Calculated properties

| Compound | Case | Theory | Remark | Effective CN of Si | Mean bond length around Si [Å] | Effective CN of Zr | Mean bond length around Zr [Å] | Effective CN of O | Mean bond length around O [Å] |
|---|---|---|---|---|---|---|---|---|---|
| polar orthorhombic (Pca21) ZrO2 with Si on 6.25% of the cation sites | clamped to the polar phase's (001) plane at +2% biaxial strain, in its own lowest orientation, one quasi-random Zr30Si2O64 cell | r2SCAN+rVV10 | the best-oriented polar phase is strongly distorted | 4.5 | 1.719 | 6.2 | 2.132 | 2.9 | 2.083 |